YSc2InAlN5 in Imm2; r2SCAN; formation energy per atom -1.44 eV/atom
ordered SnS1.5Se0.5 in Cm; r²SCAN+rVV10; formation energy per atom -0.56 eV/atom
TiSn2S6 in C2/m; PET-MAD-S 1.6+D3(BJ) (machine-learned potential); formation energy per atom -0.90 eV/atom
Si3Ge3N8 in C2; PET-OMat-S (machine-learned potential); formation energy per atom -0.56 eV/atom
HfSiC2 in R3m; PET-MAD-S 1.6 (machine-learned potential); formation energy per atom -0.13 eV/atom
TaWS4 in Cm, ultrathin sheet, number of layers: 1; PBE+D3(BJ); formation energy per atom -0.96 eV/atom
Ta2W in P4/mmm; MACE-MPA-0 (machine-learned potential); formation energy per atom -0.07 eV/atom
ordered CdGe0.5Si0.5O3 in R3; MACE-MPA-0 (machine-learned potential); formation energy per atom -1.85 eV/atom